Calculated properties

Rh2Ru (Immm) | vdW-DF-cx | atomic volume 13.6 Å^3/atom
CuGeSbTe (R3m) | r²SCAN+D3(BJ)-ATM | atomic volume 26.8 Å^3/atom
Y3SbAsSe (C2) | GGA-PBEsol | atomic volume 25.2 Å^3/atom
VCu (Cmmm) | PET-OMAD-S (machine-learned potential) | atomic volume 12.3 Å^3/atom
TmAgSe2 (P-42_1m) | GGA-PBEsol | atomic volume 23.2 Å^3/atom
AgCu (P6_3/mmc) | r²SCAN | atomic volume 16.5 Å^3/atom
Li6NI3 (P-3m1) | TPSS | atomic volume 20.0 Å^3/atom
MoNi (Pmma) | MACE-MPA-0 (machine-learned potential) | atomic volume 13.1 Å^3/atom
CsMg2Cd2As3 (P4mm) | r²SCAN | atomic volume 27.5 Å^3/atom
SnPtTe4 (Imma) | GGA-PBEsol | atomic volume 30.3 Å^3/atom
V3Mo2 (I4/mmm) | HSE | atomic volume 13.8 Å^3/atom
Al5PBi2Sb2 (Imm2) | PET-OMat-S (machine-learned potential) | atomic volume 29.3 Å^3/atom